Within harmonic transition-state theory on optB88-vdW//rev-vdW-DF2, the Langmuir–Hinshelwood step MoOCl4* + SiH3* → MoOCl3* + SiH3Cl* on Mo(321) (remark: the same calculation in rev-vdW-DF2 missed its lab check on barriers; only an estimate, as no saddle converged; further bonds break past the saddle) is found to have a lg(k_f/s⁻¹) at 200 °C, site-normalised, unit coverages of 6.3, a lg(k_f/s⁻¹) at 300 °C, site-normalised, unit coverages of 7.5, a lg(k_f/s⁻¹) at 400 °C, site-normalised, unit coverages of 8.3 and a base-10 logarithm of the per-site reverse rate constant in s⁻¹ at 300 °C and unit coverages of 8.5.
An O atom (bonded to 1 In, 1 Ga and 1 Zn at 1.81 to 2.08 Å) in amorphous mixed oxide of indium, gallium and zinc in the atomic proportions 3:2:1 (defect-free, quenched sample 1) was studied in LAK on r2SCAN geometries (remark: such values missed their lab check; a learned potential made the glass), where its C_Q(¹⁷O) equals 3.66 MHz.
tetragonal (P42/nmc) ZrO2 with Sc on 3.12% of the cation sites and V on 3.12% of the cation sites (stress-free, one quasi-random Zr30ScVO64 cell) was studied in r²SCAN (remark: not checked against measurements), where its shortest edge length of the pseudo-cubic unit cell equals 5.089 Å, its intermediate axis length of the pseudocubic unit cell equals 5.091 Å and its largest of the three pseudocubic cell lengths equals 5.219 Å.
Within r2SCAN-D4//PBE0-D3(BJ), the gas-phase reaction Hf(OEt)4 → Hf(OH)(OEt)3 + C2H4 (remark: not checked against measurements) is found to have a reaction enthalpy ΔH_r at T = 298 K of 67.8 kJ mol⁻¹.
Within rev-vdW-DF2, the band of the symmetric C-H stretch of CH3 bonded to N (4 modes per cell) at the reacting site after the step N-H* + Hf(NMe2)4 → N-Hf(NMe2)3* + HNMe2 on β-Si3N4(0001) with surface densities of 6.0 nm⁻² for NH2 and 6.0 nm⁻² for NH (1.5 nm² cell) (remark: the product may have lower forms) is found to have an average length of the stretching bonds of 1.113 Å.
Within HSE06 on r2SCAN+rVV10 geometries, a substrate-free ultrathin film of anatase-type TiO2 (parent space group I41/amd, (100) orientation, 4 cation layers) (bare) (remark: not checked against measurements; the k-mesh can miss a band edge) is found to have an EA (bulk band edge, mean of both faces) of 4.31 eV.
Within ωB97M-V//ωB97X-D3(BJ), the gas-phase dissociative electron attachment e⁻ + MoCl3(OiPr) → MoCl2(OiPr) + Cl⁻ (remark: not checked against measurements) is found to have a thermodynamic energy threshold E_thr at 0 K of -0.24 eV.
Within r2SCAN+rVV10, the reaction C3H9OSi* + H2 → C3H10OSi + H* at a full inhibitor layer of (diethylamino)trimethylsilane (bound by SiMe3(NEt2) + H* → SiC3H9* + C4H11N; 2.7 per nm²) on amorphous Al2O3 surface with an OH density of 7.2 nm⁻² (1.11 nm² cell) (remark: one patch of a glass that a learned potential made; the slab has a lower form) is found to have a d_H-Al (new bond, product state) of 1.68 Å.
Within ωB97M-V//ωB97X-D3(BJ), the gas-phase dissociation AlH2(SMe)⁻ → AlH(SMe)⁻ + H (remark: not checked against measurements) is found to have a dissociation energy D_0 of 2.33 eV.
Within r²SCAN, W on Al's site in wurtzite AlN (space group P63mc) (charge +1, 2 unpaired electrons) is found to have a W self-force constant along the softest principal axis of 16.1 eV/Å², an on-site IFC of W (intermediate axis) of 33.8 eV/Å² and a largest eigenvalue of the on-site force-constant matrix of W of 33.8 eV/Å².
The reaction CoCp(CO)2 → Co(C5H5)(CO)* + CO* (CoCp(CO)2 = dicarbonyl(cyclopentadienyl)cobalt) at a full inhibitor layer of butanethiol (bound by BuSH → C4H9S* + ½ H2; 5.7 per nm²) on bare Ru(0001) (1.57 nm² cell, gas at 10 Pa) was studied in transition-state theory on rev-vdW-DF2//r2SCAN+rVV10 (remark: not checked against measurements; a spectator ligand has slipped on or left its metal; the inhibitors move aside, over an unknown barrier; the top may be a constrained point on the way into the layer; with estimated vibrations), where its log k (base 10, k in s⁻¹) for the surface reaction from the adsorbed state at 250 °C equals -14.9.
Within r²SCAN, an In atom (neighbours O at 2.16, 2.20, 2.21 and 2.21 Å; nearest metal Zn at 3.07 Å; 1.97 Å from the defect) with the most spin in its sphere at an O vacancy (charge +1; the missing O was bonded to 3 In and 1 Zn; nearest metals In at 2.0 Å, Zn at 2.1 Å, In at 2.2 Å, In at 2.6 Å and Zn at 3.6 Å) in amorphous mixed oxide of indium, gallium and zinc in the atomic proportions 2:1:2 (remark: not checked against measurements; a learned potential made the glass; this method's Ga and In couplings were 30 to 70% too small in two measured radicals; the isotropic part lacks core polarization; this form is never the stable one in HSE06) is found to have an isotropic hyperfine interaction with the indium-115 nucleus of 3523 MHz, a ¹¹⁵In hyperfine interaction along the principal axis of weakest coupling of 3434 MHz, a middle eigenvalue of the In-115 hyperfine matrix (ordered by magnitude) of 3436 MHz and a ¹¹⁵In A-tensor principal value (largest by absolute value) of 3699 MHz.
Within scalar-relativistic r2SCAN, an isolated pair of neutral Ca and As atoms (lowest electronic state found, relative to the separate atoms) (remark: not checked against measurements) is found to have a pair interaction energy at an interatomic distance of 0.2 Å of 12005.2 eV, a pair interaction energy at an interatomic distance of 0.25 Å of 7316.5 eV, a pair interaction energy at an interatomic distance of 0.3 Å of 4746.1 eV, a pair interaction energy at an interatomic distance of 0.35 Å of 3258.3 eV, a pair interaction energy at an interatomic distance of 0.4 Å of 2340.8 eV and a pair interaction energy at an interatomic distance of 0.45 Å of 1691.3 eV.
Within r²SCAN, an O atom (neighbours Zn at 1.92 Å (which has 4 O), Zn at 1.94 Å (3 O), Zn at 2.05 Å (4 O), In at 2.14 Å (6 O); 2.52 Å from the defect) at an O vacancy (charge 0; the missing O was bonded to 2 In and 2 Zn; nearest metals Zn at 1.7 Å, In at 1.8 Å, In at 2.1 Å, Zn at 2.9 Å and Zn at 3.5 Å) in amorphous InZnO_x (In/Zn = 1/2) (remark: not checked against measurements; a learned potential made the glass; it may ionize in a larger cell; with the core hole its sign may differ) is found to have an initial-state contribution to the O 1s binding energy shift from the average over O atoms in the defect-free film of 0.04 eV and an O 1s BE shift (initial state only, same atom, defective minus pristine) of 0.22 eV.
Within PBEsol, randomly distributed H interstitials in W (tungsten) (space group Im-3m) (6.0 per 100 lattice sites) is found to have a root-mean-square displacement of atoms from their ideal lattice positions of 0.04 Å, a largest principal strain against the perfect crystal at equal volume (in any cell, uncertain by up to 2 points) of 0.1 % and an average number of W neighbors per interstitial atom of 4.
the aqueous conversion of [WOF(OH)2(H2O)2] (distorted octahedral, doublet) to [WOF(OH)2(H2O)] (trigonal bipyramidal, doublet) (balanced by liquid water) was studied in LC-ωPBE-D3(BJ)/SMD//B3LYP-D4 with no outer waters (remark: not checked against measurements), where its standard Gibbs energy change at 25 °C equals 6.2 kJ mol⁻¹.
gaseous Zr(CF3)(NMe2)3 was studied in PBE0-D3(BJ), where its Zr-C bond length (central atom to ligand) equals 2.346 Å, its Zr-N bond length (central atom to ligand) equals 2.021 Å, its central Zr atomic charge from intrinsic atomic orbitals equals 1.29 e and its net atomic charge of the central zirconium atom by Bader partitioning equals 2.32 e.
An N atom (bonded to 2 H and N, and to Hf of the surface) of intact adsorbed N2H4 on OH-terminated amorphous HfO2 (6.7 OH nm⁻²) (coverage 0.84 per nm²) was studied in PBEsol ΔSCF on r2SCAN+rVV10 geometries (remark: not checked against measurements; one small patch, and a learned potential made the glass), where its N 1s core-electron binding energy shift (ΔCEBE) relative to N bound to 2 H and N in an isolated N2H4 molecule equals -0.14 eV.
A H interstitial defect neighboring a H interstitial defect in α-calcium fluoride (in its lowest form at each charge) was studied in DD-r2SCAN (remark: the pair may not be bound; not checked against measurements), where its transition level ε(2+/0) measured from the VBM equals 6.09 eV, its pressure coefficient of the (+2/0) transition level relative to the valence band maximum equals -35 meV/GPa and its shift per unit pressure of the (+2/0) trap depth measured from the conduction band edge, E_C − E_T equals 106 meV/GPa.
An O atom (neighbours Ga at 1.82 Å (which has 4 O), Ga at 1.87 Å (5 O), Zn at 2.01 Å (5 O); 3.31 Å from the defect) at an O vacancy (charge +2; the missing O was bonded to 1 In, 1 Ga and 1 Zn; nearest metals In at 2.4 Å, Zn at 2.4 Å, Ga at 3.2 Å, Ga at 3.3 Å and In at 3.4 Å) in amorphous mixed oxide of indium, gallium and zinc in the atomic proportions 1:3:2 was studied in HSE06 on r2SCAN geometries (remark: such values missed their lab check; a learned potential made the glass; includes a lasting rearrangement of the glass), where its C_Q(¹⁷O) equals 5.90 MHz and its asymmetry parameter of the nuclear quadrupole interaction equals 0.41.
Hf3Ni7 (space group P-1) (r2SCAN structure, axes a < b < c) was studied in PBEsol, where its average Fermi velocity equals 2.13 ×10⁵ m/s.
Within r²SCAN, an O atom (bonded to 3 Ga at 1.84 to 1.97 Å) in non-crystalline Ga2O3 (defect-free, quenched sample 3) (remark: such values missed their lab check; a learned potential made the glass) is found to have a C_Q(¹⁷O) of 5.58 MHz and an asymmetry parameter of the nuclear quadrupole interaction of 0.53.
gaseous GeH(OMe)3 (name: trimethoxygermane) was studied in r2SCAN-D4//ωB97X-D3(BJ) (remark: not checked against measurements; the ion is at best metastable), where its adiabatic electron affinity E_ea equals -0.05 eV and its negative-ion vertical detachment energy equals 1.84 eV.
Cu at the Ru(0001)/Ta-terminated WC-type TaN(0001) coincidence interface (one solute atom per 1.01 nm², matched at 16:13 surface cells, rotated by 13.9°, TaN strained by 2.2% and 2.2%) was studied in r²SCAN (remark: not checked against measurements; an idealized interface, with no sites tried inside the TaN; the host has moments that may be an artifact; the conductor would break within itself first), where its fracture-surface segregation energy of a solute in Ru, from a bulk substitutional site to the Ru fracture surface, negative if bound equals -0.84 eV.
Within LC-ωPBE-D3(BJ)/SMD//B3LYP-D4 with no outer waters, the aqueous conversion of [RuO(HO2)(O2)(OH)(H2O)] (trigonal bipyramidal, triplet, ligand bound by 2 O, protonated at O) to [RuO(HO2)2(OH)2] (trigonal bipyramidal, singlet, ligand bound by 2 O, protonated at O ×2) (balanced by liquid water; ligand, in any protonation state: peroxide) (remark: not checked against measurements; a ligand is largely a radical, so the oxidation state is only formal) is found to have a standard Gibbs energy change at 25 °C of 43.6 kJ mol⁻¹.
e + TaCl5(OH2) → Cl + TaCl4(OH2)+ + 2e (dissociative ionization, gas phase) was studied in B2GP-PLYP-D3(BJ)//ωB97X-D3(BJ) (remark: not checked against measurements), where its thermodynamic energy threshold E_thr at 0 K equals 10.45 eV.
Within r²SCAN, LiPtGa2 (space group Fm-3m) (remark: not checked against measurements) is found to have a Ga-p fraction of the projected DOS at the Fermi energy of 64 % and a Ga d-orbital share of the PDOS at E_F of 1 %.
Within r²SCAN, a Zn atom (bonded to 4 O; 3.75 Å from the defect) at interstitial H (charge -1; as H on metal; nearest metals Ga at 1.5 Å, Ga at 2.3 Å, Zn at 2.5 Å, Zn at 3.0 Å and Ga at 3.1 Å) in amorphous mixed oxide of indium, gallium and zinc in the atomic proportions 1:1:4 (remark: not checked against measurements; a learned potential made the glass; usually not the lowest form at this charge; without the cell's charged background, about 0.2 eV higher per unit of positive charge; with the core hole its sign may differ) is found to have an initial-state contribution to the Zn 1s binding energy shift from the average over Zn atoms in the defect-free film of -0.13 eV and a Zn 1s BE shift (initial state only, same atom, defective minus pristine) of 0.08 eV.
Al3Ti (titanium trialuminide) (space group I4/mmm) (D022 structure) was studied in PBEsol on rescaled r2SCAN geometries (remark: not checked against measurements), where its area-normalized bulk ballistic conductance G_bal/A along [010] at 300 K equals 0.550 ×10¹⁵ S/m².
Within r2SCAN + Boltzmann transport, fcc Al(111) slab with a clean, flat surface (111 Å² surface cell) (remark: this method missed its lab check) is found to have a complement of the specularity parameter, 1 - p (0 for specular scattering) of 0.476, a (ρ_film − ρ_0)·t/2 for a thick film with two identical surfaces of 4.51 μΩ cm nm, a surface diffuseness 1 − p of the unrelaxed structure (0 = fully specular) of 0.476 and a slope of film resistivity versus inverse thickness per surface, thick-film limit, if surface scattering were fully diffuse of 9.47 μΩ cm nm.
Within LAK + Boltzmann transport with a constant mean free path, Heusler Pd2HfAl (r2SCAN structure) (remark: not checked against measurements; the lattice has imaginary phonons at 295 K in one or more functionals) is found to have a transverse orbital magnetoresistance Δρ/ρ at Bλ = 100 T nm (averaged over three axes) of 1.4 %, a transverse orbital magnetoresistance Δρ/ρ at Bλ = 1000 T nm (averaged over three axes) of 41 %, a longitudinal orbital MR ratio [ρ(B) − ρ(0)]/ρ(0) at Bℓ = 100 T nm, three-axis mean of 0.75 % and a longitudinal orbital MR ratio [ρ(B) − ρ(0)]/ρ(0) at Bℓ = 1000 T nm, three-axis mean of 12 %.
Within harmonic transition-state theory on rev-vdW-DF2, the reaction Ni(acac)2* → Ni(acac)* + acac* on Al/Ni-terminated NiAl(110) (acac: acetylacetonate) (remark: this method missed its lab check on barriers; no saddle was found on the path) is found to have a log₁₀ of the forward rate constant k_f (s⁻¹) at 200 °C of 10.7, a log₁₀ of the forward rate constant k_f (s⁻¹) at 300 °C of 11.3, a log₁₀ of the forward rate constant k_f (s⁻¹) at 400 °C of 11.7, a base-10 logarithm of the per-site reverse rate constant in s⁻¹ at 300 °C and unit coverages of 5.0 and a log10 of the reactive sticking probability at 300 °C of 0.0.